DFT results

crystal & case & functional & remark & Fermi level above the amorphous ZrO$_{2}$ VBM at which charge states +4 and +3 have equal formation energy [eV] \\
\hline
V_O–N complex near the a-ZrO$_{2}$/a-Al$_{2}$O$_{3}$ interface & 0.1 Å into the a-Al$_{2}$O$_{3}$ from interface 1 & r2SCAN & one site in one model; a metastable level in HSE06; the glass itself may hold the carrier; a nearby site is lower; a lower state of another sort isn't counted; includes a wider rearrangement of the stack; an unsure charge correction; the same calculation in HSE06 missed its lab check & 0.28 \\